{"formula": "amorphous oxide with a metal composition of In:Ga:Zn = 2:3:1", "case": "Ga atom (bonded to 4 O; to 5 O without the defect; 1.99 Å from the defect) at an O vacancy (charge 0; the missing O was bonded to 1 In and 3 Ga; nearest metals In at 1.8 Å, Ga at 2.0 Å, Ga at 2.3 Å, Ga at 2.3 Å and Zn at 3.5 Å)", "xc": "LAK on r2SCAN geometries", "remark": "such values missed their lab check; a learned potential made the glass", "quadrupole coupling C_Q of ⁷¹Ga [MHz]": -25.4}
{"formula": "methylated a-SiO₂ representing SiOCH, with surface densities of 2.8 nm⁻² for Si-CH₃ and 1.4 nm⁻² for OH", "case": "tetrakis(dimethylamido)hafnium adsorbed on a full inhibitor layer of acetic acid (bound by AcOH + OH* → C2H3O2* + H2O; 0.7 per nm²), 1.45 nm² supercell", "xc": "transition-state theory on r2SCAN+rVV10", "remark": "not checked against measurements; one patch of a glass that a learned potential made; the slab may have a lower form; with estimated vibrations", "Arrhenius activation energy of molecular desorption (250 °C) [eV]": 0.68, "log10 of the prefactor of molecular desorption in s⁻¹ (250 °C)": 19.1, "log10 of the rate constant of molecular desorption in s⁻¹ (150 °C)": 10.9, "log10 of the rate constant of molecular desorption in s⁻¹ (250 °C)": 12.5}
{"formula": "substrate-free 1L 2H-MoTe₂ with one Y adatom", "xc": "r2SCAN+rVV10", "remark": "a further charge may be stable", "most stable charge with Fermi level in mid gap [e]": 1}
{"formula": "orthorhombic K₄P₃", "sg": "Cmcm", "case": "r2SCAN-optimized geometry with lattice parameters a < b < c", "xc": "LAK + Boltzmann transport with a constant mean free path", "remark": "the same calculation in r2SCAN missed its lab check; without dispersion, so weakly bound layers or chains may lie too far apart; so anisotropic that a polycrystal's value can lie far from the mean; numerically unsure, as it hardly conducts in one direction", "apparent carrier density from the size of the mean Hall coefficient at 295 K [×10²² cm⁻³]": 0.163}